Zn2SnO4 (P4122) with Ce at 6.25% of the Sn positions and a dopant density of 7.7×10^20 cm^-3, neutral dopants in a periodic supercell, undoped r2SCAN lattice parameters, without SOC
functional: TASK on r²SCAN geometries
remark: not checked against measurements
calculated mean energy of the lowest impurity band in the gap (above the valence band edge): 2.43 eV
calculated bottom of the lowest impurity band in the gap (above the valence band edge): 2.43 eV
calculated top of the lowest impurity band in the gap (above the valence band edge): 2.43 eV
filling of the lowest impurity band in the gap: 0.0 %
share on Ce of the lowest impurity band in the gap: 100 %
share on Ce's neighbors of the lowest impurity band in the gap: 0.0 %

3C-SiC:Ti (F-43m, [Ti] = 3.0×10²¹ cm⁻³, 6.25% of C sites), neutral dopant in a 3m configuration, repeated periodically, cell clamped at the dopant-free r2SCAN lattice, SO coupling ignored
functional: LAK on r²SCAN geometries
remark: not checked against measurements; the valence band edge is ill-defined
calculated mean energy of the lowest impurity band in the gap (above the valence band edge): 1.14 eV
calculated bottom of the lowest impurity band in the gap (above the valence band edge): 0.88 eV
calculated top of the lowest impurity band in the gap (above the valence band edge): 1.45 eV
filling of the lowest impurity band in the gap: 100 %
share on Ti of the lowest impurity band in the gap: 45 %
share on Ti's neighbors of the lowest impurity band in the gap: 23 %

Mg-doped 4H-SiC (P6₃mc, 3.0×10²¹ cm⁻³, 6.25% of C sites substituted), periodic array of neutral dopants, site beside 4 Si (quasi-cubic), at the undoped r2SCAN lattice, site symmetry 1, no spin-orbit coupling
functional: r²SCAN
remark: not checked against measurements; the structure may be peculiar to so small a cell; another form is close in energy, and other methods may prefer it
calculated mean energy of the lowest impurity band in the gap (above the valence band edge): 1.01 eV
calculated bottom of the lowest impurity band in the gap (above the valence band edge): 0.41 eV
calculated top of the lowest impurity band in the gap (above the valence band edge): 1.44 eV
filling of the lowest impurity band in the gap: 100 %
share on Mg of the lowest impurity band in the gap: 5 %
share on Mg's neighbors of the lowest impurity band in the gap: 50 %